Formula; Space group; Case; Functional; Remark; Result
(0001) surface of GaN with three quarters of the topmost gallium atoms capped by OH and the remainder by H2O; -; etch step *Ga + *OH + HF(g) + HF(g) → *Ga-F + HF(g) + H2O(g) (HF turning OH into H2O, with a second HF as the proton's relay), 1.05 nm² cell; HSE06-D3(BJ)//r²SCAN+rVV10; "not checked against measurements; a higher saddle may lie on the way; the polar slab has an unscreened field; the saddle covers only a later part of the step; the saddle covers only part of the step; the saddle may be that of another motion; the surface is metastable, as it has a lower form"; ETS − E_intermediate for the reverse step 0.45 eV
4H-SiC; P63mc; F on C's site next to Ti on Si's site, 4H polytype, charge 0, spin 1/2, on the hexagonal site of Si and the quasi-cubic site of C, about Cs symmetry, nucleus: F with 1 Si at 1.62 Å and 1 Ti at 2.02 Å, part of the defect, 2.02 Å from the atom with the most spin; r²SCAN on HSE06 geometries; in a test radical the isotropic part was over 25% off the all-electron value; "isotropic ¹⁹F hyperfine coupling constant 90.8 MHz; axial component b of the fluorine-19 hyperfine interaction (A∥ = a_iso + 2b) 64.9 MHz"
fluorinated rutile SnO2(110) (9.3 F/nm²); -; reaction Sn* + pyridine(g) → Sn(py)* (py = pyridine) at a top Sn atom (originally bonded to 5 O and 1 F), 1.29 nm² cell; ωB97M-V//r²SCAN+rVV10; "not checked against measurements; a state may be metastable; sensitive to the slab's thickness"; ligand-uptake reaction energy 0.39 eV
ZB InP; -; complex of Mg at the In position and N at the P position, charge -1, C3v symmetry; DFT (r2SCAN); -; "length of the Mg–N bond at the defect center in a supercell of 64 lattice sites with single-k-point sampling 2.135 Å; total magnetic moment (spin contribution) 0 μB"
bare cubic TaN(100), distorted; -; Si atom (bonded to H and 3 C) of intact adsorbed SiHMe3, coverage 0.65 per nm²; r²SCAN on r²SCAN+rVV10 geometries; "the thin slab distorts; the surface is metastable, as it has a lower form; at best metastable, as a reacted form is lower; the hole is probably overscreened in this small cell"; "Bader atomic charge q(Si) in the core-hole final state, hole charge counted 1.70 e; Bader electron gain ΔN of the adsorbate in response to core ionization (overestimates the transferred charge) 0.53"
ordered In0.25Al0.75As; P-43m; Sn at the As position, an ordered alloy; DFT (r2SCAN); this charge state isn't settled; Bader charge on Sn for defect charge state q = +1 -1.26 e
pristine GaP(110) surface; -; "etch step (*Br)2(*PH)GaBr → the surface without it + GaBr3(g) (GaBr3 leaving; once the site has reacted with 3 HBr), 1.25 nm² cell"; rev-vdW-DF2//r²SCAN+rVV10; not checked against measurements; reaction energy including product desorption 1.37 eV
(111) face of bare rhodium; -; ordered monolayer of the phosphonic acid C11H25O4P (R-PO(OH)2 → RPO3H* + ½ H2, R = 11-hydroxyundecyl), 3.22 molecules per nm², 1 per cell; rev-vdW-DF2; "this kind of calculation missed its lab check; such changes were mostly too negative"; work function change upon coating -0.96 eV
reaction 3 MoO2Br2(g) + 12 SiH3Cl(g) → MoSi2(s) + 2 MoOBr3(g) + 6 SiCl2(g) + 4 SiO(g) + 18 H2(g); -; -; optB88-vdW//rev-vdW-DF2; this method missed its lab check, putting depositions too far uphill; "ZPE-uncorrected reaction energy (electronic energies only) 12.32 eV; reaction free energy ΔG(T = 200 °C, pi = 1 bar for each gas) 2.35 eV; reaction free energy ΔG(T = 300 °C, pi = 1 bar for each gas) 0.48 eV; reaction free energy ΔG(T = 400 °C, pi = 1 bar for each gas) -1.40 eV"
reaction CH3C(O)OOH + SiH3(CH3) → CH3COOH + SiH2(OH)(CH3) in aqueous solution; -; undissociated molecules at 1 mol/L in pure water, no explicit solvent; ωB97M-V/C-PCM//B3LYP-D4; checked against only a few measurements; change in Gibbs energy on reaction at 25 °C -422.0 kJ mol⁻¹
amorphous 3:2:1 indium-gallium-zinc oxide; -; "H atom (neighbours In at 1.94 Å (which has 5 O), In at 2.23 Å (5 O), In at 2.24 Å (5 O); nearest O at 2.61 and 2.65 Å) at an O vacancy holding two H (charge +2; as one H on metal and a hydroxyl; the missing O was bonded to 3 In and 1 Ga; nearest metals In at 2.1 Å, In at 2.2 Å, Ga at 2.4 Å, In at 2.4 Å and Ga at 3.7 Å)"; HSE06 on r²SCAN geometries; "such values missed their lab check, which had only other elements; a learned potential made the glass"; "NQCC C_Q for ²H 0.021 MHz; asymmetry parameter of the nuclear quadrupole interaction 0.47"
H3PO4-promoted aqueous-phase hydrolysis of the Si-N linkage in the Si(NH2)3-NHSi(CH3)3 cluster representing SiCN; -; 3 further explicit waters, etchant at 1 mol/L, an alternative to the lowest path found, associative path; LC-ωPBE-D3(BJ)/SMD//B3LYP-D4; "this method missed its lab check; rough, as a constrained structure stands in for a saddle; ωB97M-V's Si-N barriers are far below those from measured etch rates"; overall free-energy barrier ΔG‡ (25 °C, largest climb from the reactants or any earlier minimum) 51.2 kJ mol⁻¹